Cl⁻ production by DEA to gas-phase MoCl5(AsH3) with MoCl4(AsH3) as the neutral fragment by B2GP-PLYP-D3(BJ)//ωB97X-D3(BJ) (remark: not checked against measurements) → 0 K thermochemical limit for the reaction -1.52 eV
otherwise bare Si(001)-2×1 with one C atom in the nearest like top site that isn't bonded to the site, reaction SiH2Cl* → SiH2* + Cl* (decomposition of an adsorbed fragment; the group's Cl moves to a surface Si atom that is three or more bonds from its site, and its Si atom bonds to a surface Si atom that is two bonds from its site) at the two atoms of one dimer (Si-SiH2Cl and Si-Cl), 2.36 nm² cell by HSE06-D3(BJ)//r2SCAN+rVV10 (remark: r2SCAN+rVV10 missed its lab check on barriers; a state with two lone dangling bonds may have a lower, spin-polarized form) → energy barrier 0.60 eV, E_a,rev 1.13 eV
Ge(110) surface covered with adsorbed hydrogen, reaction Si2H6(g) + H* → SiH3* + SiH4(g) (exchange with a surface group; the molecule's Si atom gives one of its own H atoms to the leaving group, and takes the surface's) at a surface Ge atom, 1.36 nm² cell by rev-vdW-DF2//r2SCAN+rVV10 (remark: not checked against measurements) → activation barrier relative to the adsorbed state 1.64 eV, E_TS relative to separated reactants 1.40 eV, reverse activation energy from the adsorbed products 1.91 eV, overall activation energy, largest rise from any state to a later one, with desorption included 1.64 eV
Mo native oxide, modeled as a-MoO3 with 4.1 OH/nm², reaction O-H* + MoCl5 → O-MoCl4* + HCl at a full inhibitor layer of ethanol (bound by EtOH + OH* → C2H5O* + H2O; 3.4 per nm²), less one molecule per cell,, 1.46 nm² cell, gas at 10 Pa by transition-state theory on r2SCAN+rVV10 (remark: not checked against measurements; a structure isn't fully relaxed; from a constrained structure, not a true saddle; its electronic state is in doubt; one patch of a glass that a learned potential made; the separated products may be too high; the top may be a constrained point on the way into the layer; with estimated vibrations) → log₁₀ of the net reaction rate per surface site (s⁻¹) at 250 °C, side reactions ignored 4.1, log₁₀ of the net reaction rate per surface site (s⁻¹) at 400 °C, side reactions ignored 4.0, log₁₀ of the net reaction rate per surface site (s⁻¹) at 550 °C, side reactions ignored 3.7
Sn at the (530)[001] Σ17 symmetric tilt GB in bcc Mo, one solute atom per 0.87 nm² by GGA-PBEsol (remark: only its sign in r2SCAN was checked against measurements) → change in Griffith work of interfacial separation per solute atom (Rice-Wang, negative if embrittling), solute kept at the site where cleavage finds it -1.39 eV
reaction of [Cu(H2O)6]²⁺ with C7H5N2⁻ in water to give [Cu(C7H6N2)(OH)(H2O)4]⁺ and H2O, ligand, in any protonation state: benzimidazole by r2SCAN-D4/SMD//B3LYP-D4 with no outer waters (remark: the same calculation in ωB97M-V/SMD missed its lab check; the method's mean absolute error on like measurements is 8.8 log units) → log10 K_assoc at T = 25 °C 16.4
gaseous FeBr(CO)4⁺, singlet, cation of: bromotetracarbonyliron by ωB97X-D3(BJ) (remark: a ground state's spin is unsure) → net Hirshfeld charge on the Fe atom 0.15 e, net Hirshfeld charge on the Br atom -0.01 e, lowest net charge of one carbonyl ligand from Hirshfeld population analysis 0.21 e, highest Hirshfeld charge on any carbonyl ligand 0.22 e
+2 charge state of the peroxide created when holes self-trap in amorphous InGaZnO4, on atoms within a few Å of an O site at the top of the valence band, originally bonded to Ga at 1.79 Å, Zn at 1.90 Å, Zn at 2.05 Å by r²SCAN (remark: a learned potential made the glass; not checked against measurements, and a related check on crystals missed; a single hole may be bound too weakly; one site in one model; the holes would rather be in the valence band) → effective U of the defect 0.23 eV
amorphous multicomponent oxide with In, Ga and Zn cations in a mole ratio of 1:4:1, In atom (bonded to 5 O at 2.02 to 2.56 Å), defect-free, quenched sample 1 by HSE06 on r2SCAN geometries (remark: such values missed their lab check, which had only other elements; a learned potential made the glass) → QCC C_Q for In-115 305 MHz
Mn + Ba system (two neutral atoms in free space), lowest electronic state found, spin-unrestricted by scalar-relativistic r2SCAN → difference between the numbers of majority- and minority-spin electrons at 1.4 Å 1, difference between the numbers of majority- and minority-spin electrons at 1.5 Å 1, difference between the numbers of majority- and minority-spin electrons at 1.6 Å 1, difference between the numbers of majority- and minority-spin electrons at 1.8 Å 3
gas-phase dissociative ionization e⁻ + BMeF → BF + CH3⁺ + 2 e⁻ by PBE0-D3(BJ)//ωB97X-D3(BJ) (remark: not checked against measurements) → 0 K thermochemical limit for the reaction 12.39 eV
dried non-crystalline SiO2 with strained, surface-exposed Si and free OH at an areal density of 1.4 nm⁻², C atom (in C2H4O; bonded to 3 H and C) of reacted MeCHO (inserted into a surface Si-O bond), coverage 0.69 per nm² by PBEsol ΔSCF on r2SCAN+rVV10 geometries (remark: its lab check passed, but had no case like this; one small patch, and a learned potential made the glass; the surface is metastable, as it has a lower form; other products may be lower) → C 1s core-electron binding energy (CEBE) from the adsorbate-free substrate's vacuum level on a scale anchored to one measured line 290.41 eV
the product complex of the gas-phase reaction RuCp2 + Si(OH)(NH2)3 → Ru(OSi(NH2)3)Cp + CpH, singlet; second reactant: a molecular model of a silanol on nitride; surface modeled: silicon nitride by PBE0-D3(BJ)//ωB97X-D3(BJ) (remark: not checked against measurements) → relative enthalpy at 298 K (vs. separated reactants) 121.0 kJ mol⁻¹
bare Ru(0001) surface, surface Ru atom (bonded to H and 9 Ru, and to C of the adsorbate; 0.1 Å above the adsorbate-free surface's top heavy atom) beside reacted Hf(MeCp)2Me(OMe) (split into C13H17HfO (on Ru) and CH3 (on Ru)), coverage 0.63 per nm² by PBEsol ΔSCF on r2SCAN+rVV10 geometries (remark: its lab check passed, but had no case like this; other products may be lower) → Ru 3d5/2 core-level binding energy relative to E_F (calibrated against one experimental peak) 279.71 eV, Ru 3d5/2 CLS relative to the substrate component -0.29 eV
the reaction CH3NCH2* → CH2NCH2* + H* on Ni-terminated δ-Ni2Si(100) (axes b < a < c) by harmonic transition-state theory on RPBE//rev-vdW-DF2 → lg(k_fwd/s⁻¹) at 200 °C 3.3, lg(k_fwd/s⁻¹) at 300 °C 4.8, lg(k_fwd/s⁻¹) at 400 °C 5.8, 300 °C reverse rate constant per site at unit coverages, log10(k/s⁻¹) 9.8, base-10 logarithm of the reactive sticking coefficient at 300 °C -5.3
gaseous Al(SiMe3)Cl, name: chloro(trimethylsilyl)aluminium by ωB97M-V//ωB97X-D3(BJ) → Al 3p character of the orbital vacated on vertical ionization 40 %, Al 3s character of the orbital vacated on vertical ionization 19 %, Si 3p character of the orbital vacated on vertical ionization 14 %, Cl 3p character of the orbital vacated on vertical ionization 7 %, C 2p character of the orbital vacated on vertical ionization 5 %, vacated-MO fraction outside the free atoms' occupied AO shells (vertical ionization) 8 %
amorphous Si3N4 surface with 4.3 NH2 nm⁻² and 4.3 NH nm⁻², reaction N-H* + HfCl4 → N-HfCl3* + HCl at a full inhibitor layer of benzoic acid (bound by PhCOOH + NH2* → C7H5O2* + NH3; 4.3 per nm²), less one molecule per cell,, 1.16 nm² cell, gas at 10 Pa by transition-state theory on ωB97M-V//r2SCAN+rVV10 (remark: not checked against measurements; its edge-sharing tetrahedra may be unusually reactive; one patch of a glass that a learned potential made; the slab has a lower form; with estimated vibrations) → activation energy for reaction out of the adsorbed state from the Arrhenius equation at 250 °C 1.48 eV, log10 of the rate constant from the adsorbed state in s⁻¹ at 250 °C -3.5, decadic logarithm of the reverse reaction rate constant, k in s⁻¹, at 250 °C 10.8, log10 of the reactive sticking coefficient at 250 °C -14.0
non-polar Pbcn phase of HfO2 with 9.38% of the cations replaced by Cd and 4.69% of the O sites vacant for charge compensation, stress-free, one quasi-random Hf29Cd3O61 cell by HSE06 on r2SCAN+rVV10 geometries (remark: not checked against measurements) → relative energy with respect to the ferroelectric Pca2_1 phase 96.1 meV per formula unit
bare Cu(111), band of the C-H stretch of CH bonded to two C (4 modes per cell) at the reacting site after the step aniline → NHPh* + H* (aniline dissociates at a bond to H), 0.9 nm² cell by rev-vdW-DF2 (remark: not checked against measurements; the product may have lower forms) → IR band intensity per simulation cell (electric field along the surface normal) 1.7 km/mol
cation-anion co-doped bulk GaN in the graphite-like hexagonal phase (sheets held planar, Zn replacing 4.17% of cations and O replacing 4.17% of anions), stress-free, one quasi-random Ga46Zn2N46O2 cell by r2SCAN+rVV10 → average AIM (Bader) charge of Ga 1.71 e, average AIM (Bader) charge of Zn 1.19 e, average AIM (Bader) charge of N -1.70 e, average AIM (Bader) charge of O -1.36 e
monoclinic (P21/c) Hf0.5Zr0.5O2 with P on 12.5% of the cation sites and compensating vacancies on 3.12% of the cation sites, stress-free, one quasi-random Zr14Hf13P4O64 cell by r²SCAN → mean static k value at fixed strain 20.0, lowest eigenvalue of the clamped static dielectric tensor 16.9, intermediate principal static dielectric constant (strain-clamped) 18.8, greatest principal value of the static relative permittivity tensor at zero strain change 24.2
the reaction TiF2* → TiF* + F* on Si/Ti-terminated C54-TiSi2(131) (axes a < b < c) by rev-vdW-DF2 (remark: the saddle has no imaginary mode on a rigid slab; the surface itself rearranges) → Ti-F bond length in the transition state (breaking bond) 3.19 Å, q_ads(TS), net Bader charge -0.15 e, ΔZPE‡ (forward) -0.01 eV
SbH2⁻ formation by electron attachment to gas-phase SbH2I with loss of a neutral iodine atom by r2SCAN-D4//ωB97X-D3(BJ) (remark: not checked against measurements) → 0 K thermochemical limit for the reaction 0.81 eV
rutile cell of 8 TiO2 formula units in which 2 La and 1 W occupy Ti sites, lowest arrangement found, stress-free, space group P1 by r2SCAN+rVV10 (remark: not checked against measurements; the rutile cell is partly reconstructed) → average La–ligand bond length 2.484 Å, minimum La bond distance d_min 2.369 Å, CN_eff(La) 6.8, maximum atomic displacement of La relative to its ideal position 0.63 Å, average Ti–ligand bond length 1.877 Å, minimum Ti bond distance d_min 1.727 Å